Simulation summary

- Ca3AgAu2PSb2 in Pm: PET-OMat-S (machine-learned potential) energy of formation -0.7 eV per atom